Calculated properties

Ca₈N₂P₂TeSe (Amm2) / HSE06 hybrid DFT (remark: doubtful: it includes the strain energy of another functional's geometry) / mixing enthalpy with respect to Cmcm Ca₄NPTe and Cmcm Ca₄NPSe: 2.676 meV atom⁻¹